1. NiIrPS3 [#4]: r2SCAN+rVV10 density 6.92 g/cc, energy above the convex hull of competing phases 89 meV/atom, E_coh 4.80 eV/atom
2. Rb2PtAs2 [Cmcm]: DFT-PBE density 5.34 g/cc, E_coh 3.10 eV/atom
3. Ag2HgSiPo4 [#82]: r2SCAN+rVV10 density 7.76 g/cc, energy above the convex hull of competing phases 114 meV/atom, E_coh 2.62 eV/atom, density of states at the Fermi level 0.01 per eV per atom
4. Ca(OH)Cl·5H2O [C2]: DFT-r2SCAN density 1.95 g/cc, energy above the convex hull of competing phases 34 meV/atom, E_coh 3.71 eV/atom